DFT results

MoAg3S4 in Fmm2 by PBEsol → lattice constant a 8.015 Å, lattice constant b 8.024 Å, lattice constant c 10.86 Å, density 5.211 g/cm³, mean distance to the nearest neighbour 2.331 Å, mean distance from Mo to its 4 nearest neighbours 2.236 Å
Pt3In2Sb in Cmcm, (010)-oriented surface, 10.6 Å film by r²SCAN → surface energy 0.97 J/m2
RaPtBiO6 in P312, neutral native Pt interstitial (Pt_i), 27-atom cell, from the pure elements by LDA (remark: doubtful: it includes the strain energy of another functional's geometry) → defect formation energy 2.65 eV
Ta2W4Mo in R-3m, Mn substituting for W (next to 3 Mo, 4 Ta and 7 W), 1 in 16 by PBEsol → density of states within about 0.4 eV of the Fermi level 0.433 states/eV per atom
BaAg2Al in P6_3/mmc, (10-10)-oriented surface, 7.9 Å film by PBEsol → work function 3.28 eV
wolframite-type ScNbO4, (110)-oriented surface, 11.0 Å film by LDA → ionization energy 6.97 eV
Mg2Sc2Ag3 in R-3m, (0001) surface, 21.3 Å film by OFR2 → density of states within about 0.2 eV of the Fermi level 0.641 states/eV per atom
ordered CdSnP1.5As0.5 in C2 by PET-OMat-S+D3(BJ) (machine-learned potential) → shear modulus (Hill average) 28.33 GPa, Young's modulus (Hill average) 73.29 GPa, highest zone-centre vibration of the computed cell 337.8 cm⁻¹, Poisson's ratio (Hill average) 0.293, longitudinal speed of sound in a polycrystal 4.386 km/s, transverse speed of sound in a polycrystal 2.371 km/s